First-principles data

## gaseous TiF(OH)2, name: fluorodihydroxotitanium
ωB97M-V//ωB97X-D3(BJ) results
Ti 3d share of the extra electron's orbital in the relaxed anion: 63 %
Ti 4s share of the extra electron's orbital in the relaxed anion: 31 %
root-mean-square radius of the extra electron's orbital in the relaxed anion: 1.7 Å

## H-passivated Si(001)-2×1, except at the reaction site, with a single subsurface C atom just below that site, reaction Cl* + H* → HCl(g) (recombinative desorption) at the two atoms of one dimer (Si-Cl and Si-H), surface cell area 2.36 nm²
HSE06-D3(BJ)//r²SCAN+rVV10 with a ωB97M-V cluster correction results
remark: r2SCAN+rVV10 missed its lab check on barriers; no saddle was found
activation barrier: 3.24 eV

## rock-salt LaSb [Fm-3m], r2SCAN structure
r²SCAN + Boltzmann transport with a constant mean free path results
remark: this method missed its lab check; without dispersion, so weakly bound layers or chains may lie too far apart; its Fermi surface is small, so slight doping could change this greatly; the bands' parts of the mean Hall coefficient nearly cancel, so unequal scattering could change even its sign
ordinary weak-field Hall coefficient at 295 K (negative if electron-like): -96.9 ×10⁻¹⁰ m³/C

## surface step MoF2* + H* ⟶ MoF* + HF* on Mo3Si(110) terminated by Si
RPBE//rev-vdW-DF2 results
remark: this method puts whole depositions too far uphill
reaction energy (each species adsorbed separately): 0.39 eV

## hafnon (HfSiO4), Al substitutional on Si (Al_Si), charge 0, spin 1/2, about Cs symmetry, nucleus: Hf with 8 O at 2.09 to 2.35 Å, 2.35 Å from the atom with the most spin
PBEsol on HSE06 geometries results
remark: a lower, rearranged state exists; the isotropic part lacks core polarization
isotropic ¹⁷⁷Hf hyperfine coupling a: -7.73 MHz
axial ¹⁷⁷Hf hyperfine coupling b (A∥ = a + 2b): -0.35 MHz

## H loss from adsorbed PH2 to give PH* and H* on β-Mo2N(001) with Mo/N termination
optB88-vdW//rev-vdW-DF2 results
remark: the same calculation in rev-vdW-DF2 missed its lab check; the saddle is mainly another motion than the bond's breaking
activation barrier from the adsorbed reactant: 0.06 eV

## Zn/Si co-substituted wurtzite AlN with cation-site fractions of 8.33% Zn and 8.33% Si, (0001) film, -1% biaxial strain, one Al40Zn4Si4N48 SQS
r²SCAN+rVV10 results
remark: not checked against measurements
lattice constant a: 3.070 Å
lattice constant c: 5.016 Å

## the reaction CHCHCHCHCH* + O* → CHCHCHCHC* + OH* on Rh(111)
r²SCAN+rVV10//rev-vdW-DF2 results
remark: not checked against measurements; the slab's lower magnetic state isn't used
reaction energy (each species adsorbed separately): -0.03 eV

## gaseous dimethoxydimethylsilane (SiMe2(OMe)2), C atom (bonded to 3 H and Si; one of 2 alike), isolated gas-phase molecule
r²SCAN ΔSCF on r²SCAN+rVV10 geometries results
core-level C 1s binding energy (from the vacuum level, calibrated to one measured line): 289.92 eV
core-level C 1s binding-energy shift (relative to C bonded to 4 H in gaseous CH4): -0.92 eV
initial-state part of the C 1s shift (relative to C bonded to 4 H in gaseous CH4): -0.15 eV
final-state (screening) part of the C 1s shift (relative to C bonded to 4 H in gaseous CH4): -0.77 eV

## an extra Mo atom in fluorosilicate glass (SiOF) with 7% F, charge 0, mean over cells
DFT-r2SCAN results
remark: not checked against measurements; the glass is a bond-switching model; a saddle is unconfirmed
barrier to migrate 10 Å from its lowest site: 2.37 eV

## interfacial In in the Cu(111)/Ta-TaN(0001) coincidence interface (Ta-terminated TaN, WC structure type), areal solute density 1/0.66 nm⁻², commensurate 4:3 surface cells, θ = 30°, ε(TaN) = -0.6%, -0.6%
DFT-r2SCAN results
remark: not checked against measurements; an idealized interface, with no sites tried inside the TaN; the host has moments that may be an artifact; the conductor would break within itself first
free-surface segregation energy from a substitutional site in bulk Cu (negative if bound) (solute on the TaN fracture surface): -1.15 eV

## amorphous SiO2 with one OH group per six Si atoms (Si36O75H6 model), one CO2 molecule
transition-state theory on rev-vdW-DF2 on r²SCAN+rVV10 geometries results
remark: not checked against measurements; the glass is a bond-switching model; uncertain by an order of magnitude or more; a real film may be far more permeable; in some cells a lower path may be missing
log10 of the permeability in mol/(m s Pa) (dilute gas, 200 °C, median over 5 cells): -21.8
log10 of the permeability in mol/(m s Pa) (dilute gas, 400 °C, median over 5 cells): -19.8

## an isolated pair of neutral F and Kr atoms, lowest electronic state found, relative to the separate atoms
scalar-relativistic CCSD(T) results
remark: not checked against measurements
interaction energy (1 Å apart): 49.10 eV
interaction energy (1.1 Å apart): 30.23 eV
interaction energy (1.2 Å apart): 19.14 eV
interaction energy (1.3 Å apart): 12.42 eV
interaction energy (1.4 Å apart): 8.164 eV
interaction energy (1.5 Å apart): 5.347 eV

## Cu5K2Te5 [Cmcm, No. 63], relaxed using the r2SCAN functional, a the shortest axis and c the longest
DFT-r2SCAN results
remark: without dispersion, so weakly bound layers or chains may lie too far apart
product ρλ of resistivity and mean free path (constant mean free path, along a): 18.7 ×10⁻¹⁶ Ω m²
product ρλ of resistivity and mean free path (constant mean free path, along b): 1880 ×10⁻¹⁶ Ω m²
product ρλ of resistivity and mean free path (constant mean free path, along c): 171 ×10⁻¹⁶ Ω m²
product ρλ of resistivity and mean free path (constant mean free path, from the conductivity's mean over directions): 50.2 ×10⁻¹⁶ Ω m²

## α-Ge, substitutional Sb adjacent to substitutional N (Sb_Ge–N_Ge), C3v-symmetric defect of charge 0, computed at the measured unit-cell dimensions
DFT-r2SCAN results
mean distance from N to 3 Ge neighbours (for the defect's N, 64-site cell, one k-point): 1.951 Å
net spin moment: 0 μB

## bimolecular gas-phase addition step H2 + CrO2Cl2 → Cr(OH)2Cl2
transition-state theory with Eckart tunneling on ωB97M-V//ωB97X-D3(BJ) results
remark: not checked against measurements; needs a change of spin, so may be far slower; may be far slower at low pressure; a path in another spin may be far faster
log10 of the reaction probability per collision (100 °C, singlet path, high-pressure limit): -20.9
log10 of the reaction probability per collision (200 °C, singlet path, high-pressure limit): -17.7
log10 of the reaction probability per collision (300 °C, singlet path, high-pressure limit): -15.4
log10 of the reaction probability per collision (400 °C, singlet path, high-pressure limit): -13.7

## an isolated pair of neutral Xe and W atoms, lowest electronic state found, classical scattering by the repulsive part of the potential, W striking Xe at rest, by laboratory energy
scalar-relativistic r²SCAN results
remark: not checked against measurements
nuclear stopping cross section (at 240 eV): 699 eV Å²
nuclear stopping cross section (at 720 eV): 1340 eV Å²
nuclear stopping cross section (at 2400 eV): 2520 eV Å²
nuclear stopping cross section (at 7201 eV): 4240 eV Å²

## dissociative attachment process e + InF3 → F + InF2⁻ in the gas phase
B2GP-PLYP-D3(BJ)//ωB97X-D3(BJ) results
remark: not checked against measurements
thermochemical threshold energy at 0 K: 1.09 eV

## beta-Si3N4, Mg substitutional on Si adjacent to a C substitutional on N (Mg_Si–C_N), charge -1, on the N site with 3 Si at 1.73 Å, atom: C with 1 N at 1.67 Å, 2 Si at 1.82 to 1.83 Å and 1 Mg at 2.10 Å, part of the defect
HSE06 ΔSCF on r²SCAN geometries results
remark: such values missed their lab check
core-level C 1s binding-energy shift (relative to C on Si's site at charge 0): -6.86 eV

## a free-standing (100) film of 6 cation layers cut from polar orthorhombic (Pca21) HfO2, polar axis c, 1×2 cell, bare, doped with 2 N for O and 1 O vacancy per 51 Å² cell, dopants in the outermost cation layer
r²SCAN on r²SCAN+rVV10 geometries results
remark: the same calculation in r2SCAN+rVV10 missed its lab check; the doped film is only metastable; the doped film is only metastable with the dopants in the middle
segregation energy from the film's middle (negative if favorable): -0.512 eV per N

## h-BN [P6_3/mmc, No. 194], H interstitial adjacent to a H interstitial (H_i–H_i), at the measured lattice, charge -1, spin 1/2, about C2h symmetry, nucleus: B with 1 H at 1.41 Å and 3 N at 1.49 to 1.50 Å, 1.41 Å from the atom with the most spin, mean of 2 alike
PBEsol on HSE06 geometries results
remark: this charge is never the stable one
isotropic ¹¹B hyperfine coupling a: 43.3 MHz
axial ¹¹B hyperfine coupling b (A∥ = a + 2b): 15.2 MHz
quadrupole coupling eQVzz/h of ¹¹B: 1.30 MHz
net spin on the atom (in its Voronoi cell): 0.111 electrons

## OH-terminated α-cristobalite SiO2(101) with 4.9 single Si-OH groups per nm², band of the O-H stretch of OH bonded to Si (2 modes per cell) at the reacting site before the step O-H* + SiMe2(NMe2)2 → O-SiMe2(NMe2)* + HNMe2, 1.6 nm² supercell
rev-vdW-DF2 results
mean length of the stretching bonds: 0.976 Å

## Ir(MeCp)(chd) adsorbed on Ir(111) precovered with 5.0 O per nm², 1.61 nm² cell, chd: 1,3-cyclohexadiene
RPBE//rev-vdW-DF2 results
remark: the same calculation in rev-vdW-DF2 missed its lab check on clean surfaces
adsorption energy (negative if bound): 0.33 eV
change in adsorption energy from the clean surface (positive if weaker): -0.20 eV

## monoclinic (P21/c) Hf0.5Zr0.5O2 with Gd on 6.25% of the cation sites and compensating vacancies on 1.56% of the O sites, stress-free, one quasi-random Hf15Zr15Gd2O63 cell
r²SCAN+rVV10 results
remark: not checked against measurements
mean optical permittivity: 4.65

## 6-cation-layer rutile (P42/mnm) TiO2(100) slab in vacuum, 2×2 slab, +2 O (as peroxide) per surface per 54 Å² cell
one-shot HSE06 on r²SCAN+rVV10 orbitals and geometries results
remark: not checked against measurements
surface energy (mean of both faces, relative to the crystal and free O2 at 0 K): 1.13 J/m2
energy change from the bare film (per O added as a peroxide, taking up O2, negative if favorable): 0.640 eV
change in ionisation energy from the bare film (from the bulk band edge, mean of both faces): 0.05 eV

## vitreous Al2O3, one Kr atom, static geometry at the minimum-energy site of one simulation cell, centre 2.33 Å from the closest atom of the guest-free glass, closest contact Kr···Al = 2.75 Å
r²SCAN+rVV10 results
remark: a learned potential made the glass
Bader charge of Kr: -0.03 e
largest displacement of an atom of the glass: 0.45 Å
strain energy of the glass: 0.43 eV

## bare Ru(0001), full inhibitor layer of N,N-dimethylaniline (bound by PhNMe2 → C8H10N* + ½ H2), 1.57 nm² cell, 1.9 molecules per nm²
r²SCAN+rVV10 results
remark: this method missed its lab check on layers' densities and losses
mean reaction energy per molecule: -2.64 eV
reaction energy of putting back the most weakly held molecule: -2.08 eV

## the gas-phase reaction AlH(CH3)Cl → Al(CH3) + HCl
PBE0-D3(BJ) results
remark: the same calculation in ωB97M-V missed its lab check
reaction enthalpy at 298 K: 273.0 kJ/mol
reaction entropy at 298 K and 1 bar: 115 J/(mol K)

## the gas-phase dissociative electron attachment e⁻ + ZrH4 → ZrH3⁻ + H
CCSD(T)//ωB97X-D3(BJ) results
remark: not checked against measurements; a ground state's spin is unsure
thermochemical threshold energy at 0 K: 2.37 eV

## solid Zr(C16H34N2O2)(OiPr)2 (C16H34N2O2 has SMILES CN(CCN(C)CC([O-])C(C)(C)C)CC([O-])C(C)(C)C), molecular crystal, space group P-1, Z = 2 in the primitive cell, hypothetical structure based on the Ti analogue
rev-vdW-DF2 results
mean Zr-O bond length: 2.022 Å
mean Zr-N bond length: 2.461 Å
shortest intermolecular H-H contact: 2.16 Å
shortest intermolecular C-H contact: 2.82 Å
shortest intermolecular O-H contact: 2.73 Å

## Ta(NH3)Br3* → TaBr3* + NH3* on TaN(10-11) (ε phase, N-term.)
rev-vdW-DF2 results
remark: this method puts whole depositions too far uphill
reaction energy (each species adsorbed separately): -0.48 eV

## monoclinic (P21/c) ZrO2 with Be on 3.12% of the cation sites and compensating vacancies on 1.56% of the O sites, clamped to the polar phase's (001) plane at -2% biaxial strain, in its own lowest orientation, one quasi-random Zr31BeO63 cell
r²SCAN+rVV10 results
density: 5.860 g/cm³
effective polar phonon frequency: 365 cm-1